Simulation summary

With DFT (PBEsol), we obtain for TaNb3V2C3 in No. 8 a calculated electronic band gap of 0.00 eV.

Calculations on PbCdGeS4 in No. 82 (under biaxial strain of +1.2% in the (001) plane) with DFT (PBE) yield a calculated electronic band gap of 2.13 eV.

With hybrid DFT (HSE06), we obtain for Cs2LiGaCl6 in No. 166 (using the Cs2LiScCl6 cell parameters) a calculated electronic band gap of 4.58 eV.

Calculations on SrPbTi2O6 in No. 25 ((100) plane strained biaxially by +2.4%, remaining dimensions unchanged) with DFT (PBE) yield a calculated electronic band gap of 1.97 eV. When Pb0.5Sr0.5TiO3 (alloy) is measured, the optical gap is 3.55 eV (film).

With LAK, we obtain for AlP in No. 187 a calculated electronic band gap of 0.00 eV. In experiments on AlP (zincblende, F-43m), the band gap is 2.45 eV (298 K, indirect).

With GW (G0W0@PBE), we obtain for Al2Se2ClBr in No. 25 ((001) plane strained biaxially by +2.4%, remaining dimensions unchanged) a calculated electronic band gap of 2.70 eV.

With DFT (r2SCAN), we obtain for CdCl2-type NiCl2 in R-3m (-3% biaxial strain in the (0001) plane) a calculated electronic band gap of 2.01 eV. As measured, unstrained NiCl2 (R-3m) has a band gap of 4.7 eV.

With GW (G0W0@PBE), we obtain for rock-salt PbTe in Fm-3m (+2% uniaxial strain along [001], other dimensions held) a calculated electronic band gap of 1.17 eV. In the lab, unstrained PbTe (Fm-3m) shows a band gap of 0.3 eV (approximate).